With r2SCAN, we obtain for Ni substituting for B in wurtzite BP in P63mc (1 in 36) (remark: doubtful: the moment doesn't fit the electron count, so bands are partly filled on this k-mesh) a net magnetic moment of the simulation cell (spin only) of 1.122 μB and a largest atomic spin magnetic moment of 0.508 μB.
Calculations on the (11-20) Ba2Rh2Zn surface in R-3m (6.7 Å slab) with GAM (remark: doubtful: it includes the strain energy of another functional's geometry) yield a surface energy of 0.51 J/m2.
Calculations on La3NiInSbS6 in P1 (middle pair) with PBEsol+DMFT (remark: not the ground state) yield a maximum dynamically screened moment of a d shell in the paramagnetic state of 0.779 μB and a largest equal-time local magnetic moment of any d shell of 1.054 μB.
With HSE06, we obtain for tellurium replacing phosphorus (site 2 of 4) in In7P4AsSb2 in Cm (1 of 12 replaced) a computed largest eigenvalue gap in the neighborhood of the Fermi level of 0.296 eV and a computed ε(lowest unoccupied) − ε(highest occupied) of 0.000 eV.
With MS-B86bl, we obtain for the (100) Ruddlesden-Popper Sr2TiO4 surface in I4/mmm (3.9 Å slab) an E_vac − E_VBM of 3.94 eV.
With PBEsol, we obtain for germanium replacing aluminum (site 1 of 3) in ordered In0.375Ga0.25Al0.375As in Cm (1 of 9 replaced) (remark: doubtful) a substitution energy of 1.35 eV.
Calculations on ordered Mg0.5Cd0.5Se0.25Te0.75 in Amm2 with LDA yield a speed of sound (longitudinal, polycrystalline) of 3.628 km s⁻¹, a polycrystalline transverse sound velocity of 1.622 km s⁻¹ and a θ_D^el of 173.7 K.
Calculations on the (11-20) Hf2AlC MAX phase surface in P63/mmc (8.1 Å slab) with r2SCAN yield a mean NN distance of 2.313 Å, a slab thickness between the outermost nuclei of 6.460 Å and a minimum atomic pair distance r_min of 2.130 Å.